Calculated properties

Within r²SCAN+rVV10, a HfRu(100) [Pm-3m]/carbon(100) [Fd-3m] junction, coincidence cell 2 is found to have a shortest interatomic distance across the interface of 2.15 Å and an interfacial dipole energy of -1.57 eV. Fm-3m Ag(110) on Im-3 IrSb3(110) was studied in r²SCAN+rVV10, where its shortest interatomic distance across the interface equals 2.63 Å. Within r²SCAN+rVV10, a tantalum nitride (100) [Fm-3m]/zirconia(001) [P42/nmc] junction is found to have a shortest interatomic distance across the interface of 2.06 Å and an interfacial dipole energy of -1.19 eV. Within r²SCAN+rVV10, a SrMg(110) [Pm-3m]/rhodium(III) sulfide (100) [Pbcn] junction is found to have a shortest interatomic distance across the interface of 2.37 Å and an interfacial dipole energy of -2.00 eV. a NdMg2(100) [Fd-3m]/aluminum antimonide (100) [F-43m] junction, coincidence cell 2 was studied in r²SCAN+rVV10, where its shortest interatomic distance across the interface equals 2.85 Å and its interfacial dipole energy equals -1.27 eV. a copper disulfide (100) [Pa-3]/beryllium sulfide (110) [F-43m] junction was studied in r²SCAN+rVV10, where its shortest interatomic distance across the interface equals 2.23 Å and its interfacial dipole energy equals -0.497 eV. a chromium(110) [Im-3m]/boron subphosphide (10-11) [R-3m] junction was studied in r²SCAN+rVV10, where its shortest interatomic distance across the interface equals 2.28 Å and its interfacial dipole energy equals -1.00 eV. Fd-3m PrMg2(111) on P63mc GaN(10-10) was studied in r²SCAN+rVV10, where its shortest interatomic distance across the interface equals 2.63 Å and its interfacial dipole energy equals -0.714 eV. Within r²SCAN+rVV10, P63/mmc Nb2AlC(0001) on Pm-3m ScF3(110) is found to have a shortest interatomic distance across the interface of 2.05 Å and an interfacial dipole energy of -1.58 eV. Within r²SCAN+rVV10, a molybdenum dioxide (001) [P42/mnm]/hafnium oxide (001) [P42/nmc] junction is found to have a shortest interatomic distance across the interface of 2.04 Å and an interfacial dipole energy of -1.19 eV. a lanthanum oxysulfide (0001) [P-3m1]/carbon(110) [Fd-3m] junction was studied in r²SCAN+rVV10, where its shortest interatomic distance across the interface equals 1.42 Å. Within r²SCAN+rVV10, a gallium nitride (10-10) [P63mc]/zinc metasilicate (100) [C2/c] junction is found to have a shortest interatomic distance across the interface of 1.89 Å. Within r²SCAN+rVV10, a copper(110) [Fm-3m]/cadmium bromide (0001) [P63mc] [4H polytype] junction, coincidence cell 2 is found to have a shortest interatomic distance across the interface of 2.54 Å and an interfacial dipole energy of 0.558 eV. Within r²SCAN+rVV10, a titanium trisulfide (001) [P21/m]/indium oxide (100) [Ia-3] junction is found to have a shortest interatomic distance across the interface of 1.58 Å. Within r²SCAN+rVV10, Pnma IrGe(001) on Fm-3m CaO(100) is found to have a shortest interatomic distance across the interface of 1.92 Å and an interfacial dipole energy of 2.71 eV. Within r²SCAN+rVV10, a lutetium monosulfide (100) [Fm-3m]/zinc sulfide (100) [F-43m] junction is found to have a shortest interatomic distance across the interface of 2.68 Å and an interfacial dipole energy of -0.706 eV.